orthorhombic NiGe was studied in PW91, where its mean density of states in a window of roughly ±0.2 eV centred on EF equals 0.295 states/eV per atom.

Within vdW-DF-C09, the (100) surface of BaNi2P2 (space group I4/mmm) (4.0 Å film) is found to have a mean density of states in a window of roughly ±0.2 eV centred on EF of 0.490 states/eV per atom.

A (110) slab of EuO (space group No. 225) (5.3 Å slab) was studied in PBEsol (remark: doubtful), where its mean density of states in a window of roughly ±0.2 eV centred on EF equals 0.916 states/eV per atom and its spin polarization around the Fermi energy equals 91.76 %.

VMoN2 (space group P-6m2) was studied in PBEsol, where its mean density of states in a window of roughly ±0.2 eV centred on EF equals 0.384 states/eV per atom and its average electron speed at the Fermi level equals 3.815 10⁵ m/s.

A (10-10) slab of CoSe (space group No. 194) (9.2 Å slab) was studied in PBE, where its mean density of states in a window of roughly ±0.2 eV centred on EF equals 0.953 states/eV per atom.

Within PBE, the (010) surface of InSb (space group Pmmn) (15.0 Å film) (remark: doubtful) is found to have a mean density of states in a window of roughly ±0.2 eV centred on EF of 0.484 states/eV per atom.

The (100) surface of Ta2AsP (space group Imm2) (8.4 Å film) was studied in LDA, where its mean density of states in a window of roughly ±0.2 eV centred on EF equals 0.574 states/eV per atom.

Within PBEsol, a (110) slab of L10 FeNi (10.5 Å slab) is found to have a mean density of states in a window of roughly ±0.2 eV centred on EF of 0.870 states/eV per atom and a largest local spin magnetic moment μ_spin of 2.921 μB.